PBE+D3(BJ) run on HfTiCl8 [P2, no. 3], +3% uniaxial strain along [001] finished: maximum first-shell Cl–neighbour separation r_max = 2.642 angstrom, average transverse strain = -0.763 %